Calculated properties

bare W(110) slab, reaction Mo(CO)6 → Mo(CO)5* + CO* at a full inhibitor layer of acetylacetone (enol) (bound by Hacac → C5H7O2* + ½ H2; 2.7 per nm²), surface cell area 1.48 nm², p = 10 Pa by transition-state theory on rev-vdW-DF2//r2SCAN+rVV10 (remark: not checked against measurements; from a constrained structure, not a true saddle; other bonds change too; the inhibitors move aside, over an unknown barrier; the product can fall back, so it assumes a further step that takes 1 s; the top may be a constrained point on the way into the layer; with estimated vibrations) => log10(net TOF / s⁻¹) at 150 °C, without competing reactions -25.3, log10(net TOF / s⁻¹) at 250 °C, without competing reactions -21.0, log10(net TOF / s⁻¹) at 350 °C, without competing reactions -19.7
uncoated Cu₂O(111) substrate, ordered monolayer of the phosphonic acid C10H6F17O3P (R-PO(OH)2 → RPO3H* + H*, R = 1H,1H,2H,2H-perfluorodecyl, H* on a surface anion), coverage 2.15 molecules nm⁻², 2 per surface cell by rev-vdW-DF2 (remark: this kind of calculation missed its lab check; such tilts were far too large; a non-stoichiometric surface may be more stable; a proton has passed between the heads, so the equation gives their average form; includes a rearrangement of the surface) => average tilt of the tails away from the perpendicular to the surface 59 deg
nitrogen-on-oxygen substitutional defect in amorphous indium-gallium-zinc oxide (In:Ga:Zn molar ratio of 1:3:2), site-averaged, EF at the CBM, relative to ½N₂ and ½O₂ by DD-PBE0 (remark: a learned potential made the glass; not checked against measurements, and a related check on crystals missed; a single hole may be bound too weakly) => formation energy in charge state 0 4.75 eV
amorphous InGaZnO4 of low density (5.24 g/cm³), Zn atom (bonded to 4 O; 3.26 Å from the defect) at interstitial H (charge -1; as H on metal; nearest metals In at 1.7 Å, Ga at 2.7 Å, Zn at 3.0 Å, Zn at 3.3 Å and Ga at 3.5 Å) by HSE06 on r2SCAN geometries (remark: such values missed their lab check; a learned potential made the glass; usually not the lowest form at this charge) => C_Q (e²qQ/h) of ⁶⁷Zn 20.8 MHz